DFT results

Q: What does LDA give for Y2In2Sc4AlGa3N12 in C2 (remark: doubtful: it includes the strain energy of another functional's geometry)?
A: The enthalpy of mixing ΔH_mix from the C2 end members YInSc2Al2N6 and YInSc2Ga2N6 is -2.682 meV per atom.

Task: estimate the MACE-MPA-0 (machine-learned potential) result for YInSc2AlGaN6 in C2.
Answer: enthalpy of mixing ΔH_mix from the C2 end members YInSc2Al2N6 and YInSc2Ga2N6 0.068 meV per atom